Calculated properties

clean Mo(110) surface, surface Mo atom (bonded to 10 Mo, and to C and O of the adsorbate; 0.1 Å above the adsorbate-free surface's top heavy atom) beside intact adsorbed acetic acid, coverage 0.89 × 10¹⁴ cm⁻² by r2SCAN+rVV10 -> shortest Mo–Mo bond 2.68 Å, Mo-Mo bond length (max) 3.23 Å, surface–adsorbate Mo–C bond length 2.16 Å, surface–adsorbate Mo–O bond length 2.33 Å